r2SCAN predicts that V_Be-mediated Ni_Be diffusion in wurtzite BeO [No. 186] (path: the lowest for long-range travel within one plane, charge -2) (remark: a rival form or path lies close; the supercell may bias an open shell's anisotropy; not checked against measurements) has a minimum eigenvalue of ΔPij = Pij(saddle) − ⟨Pij(ground state)⟩, averaged over orientations, P being the elastic dipole tensor (positive for expansion) of -5.4 eV, an intermediate principal value of the saddle-point elastic dipole tensor relative to the orientation-averaged ground state (positive = expansive) of -0.8 eV and a highest principal value of the activation elastic dipole tensor (saddle point minus orientation-averaged ground state, positive for expansion) of 12.5 eV.
PBEsol at r2SCAN's lattice gives the H-H pair (H_i–H_i) in zincblende BN (charge 0, C3v symmetry, local vibrational mode: the highest of 3, mainly a stretch of N-H) a wave number within the harmonic approximation of 3712 cm^-1.
HSE06 ΔSCF on r2SCAN+rVV10 geometries gives an In atom (in C2H6In; bonded to 2 C, and to 2 O of the surface) of the adsorbed product of the step O-H* + InMe3 → O-InMe2* + CH4 on hydroxylated (-111) surface of monoclinic HfO2 (2.3 terminal OH/nm², 2.3 bridging OH/nm², 2.3 H2O/nm²) (θ = 0.76 nm⁻²) (remark: its lab check passed, but had no case like this; its calibration, in a metal, may not carry over; the product may have lower forms) a BE(In 3d5/2) relative to E_vac of the surface prior to adsorption (single-line experimental calibration) of 449.48 eV.
DD-PBE0 on HSE06 geometries predicts that Co incorporated on the Ti sublattice in antiferrodistortive SrTiO3 (charge 0, spin 1/2, about C1 symmetry, nucleus: O with 1 Co at 1.82 Å, 1 Ti at 2.16 Å and 4 Sr at 2.67 to 2.74 Å, 1.82 Å from the atom with the most spin) (remark: some of the distortion may be the host's own) has a ¹⁷O A_iso of -6.78 MHz, a uniaxial hyperfine constant b of the oxygen-17 nucleus (A∥ = a + 2b) of -17.7 MHz, a CQ(¹⁷O) of -7.61 MHz and a Voronoi spin population of the atom of 0.067 electrons.
LC-ωPBE-D3(BJ)/SMD//B3LYP-D4 gives the cleavage of the Sc–O bond by HF in water for the ScCl2(H2O)-OSc(OH)2(H2O) cluster model of Sc2O3 (plus 3 explicit H2O, etchant conc. 1 M, route beginning with attachment of the incoming group to the metal) (remark: this method missed its lab check; includes the metal's uptake of water; the metal may hold too few waters; forms with a further bridge, which can be much lower, were left out) a Gibbs free energy of the reactant complex relative to the separated reactants at 25 °C of -93.1 kJ mol⁻¹, a ΔG_TS1 relative to the sum of the isolated reactants (Sc–F bond making, T = 25 °C) of -68.3 kJ mol⁻¹, a Gibbs free energy of the intermediate (bond intact, new non-water ligand on the metal) relative to the separated reactants at 25 °C of -144.9 kJ mol⁻¹, a ΔG_TS2 relative to the free reactants (Sc-O breaking, T = 25 °C) of -89.6 kJ mol⁻¹ and a relative free energy of the product complex (PC) at 25 °C, with the sum of the isolated reactants set to zero of -107.5 kJ mol⁻¹.
LAK on r2SCAN geometries predicts that an O atom (bonded to 5 In; 2.48 Å from the defect) at an O vacancy holding two H (charge +2; as one H on metal and a hydroxyl; the missing O was bonded to 3 In; nearest metals In at 2.2 Å, In at 2.3 Å, In at 2.4 Å, In at 3.2 Å and In at 3.2 Å) in amorphous In2O3 (remark: such values missed their lab check; a learned potential made the glass) has a ¹⁷O quadrupolar coupling constant C_Q of -2.71 MHz.
harmonic transition-state theory on rev-vdW-DF2 predicts that the conversion of adsorbed NH3 and adsorbed bromine into adsorbed NH2 and adsorbed HBr on Hf/N-terminated HfN(100) (remark: this method missed its lab check on barriers; freeing the products takes more than this barrier; only an estimate, as no saddle converged; a reactant or product has no intact minimum) has a log10(kf/s⁻¹) at 200 °C, per site at unit coverages of -9.3, a log10(kf/s⁻¹) at 300 °C, per site at unit coverages of -5.7 and a log10(kf/s⁻¹) at 400 °C, per site at unit coverages of -3.1.
r2SCAN+rVV10 predicts that the band of the symmetric C-H stretch of CH2 bonded to two C (one mode per cell) at the reacting site after the step Ru(chd)(CO)3 → Ru(chd)(CO)2* + CO (chd = 1,3-cyclohexadiene) on α-cristobalite SiO2(101) with 4.9 single silanols per nm² (1.6 nm² cell) (remark: not checked against measurements; the product may have lower forms) has an IR intensity per cell from the dynamic dipole normal to the surface of 34 km/mol.